Simulation summary

Calculations on the reaction Al(C2H5)3* → Al vacancy + Al(C2H5)3(g) at a top Al atom (originally bonded to 6 F) on α-AlF3(01-12) at its sixfold-coordinated site (1.92 nm^2 surface supercell) with rev-vdW-DF2//r2SCAN+rVV10 (remark: not checked against measurements; a state may be metastable) yield an E_des(etch product) of 2.50 eV.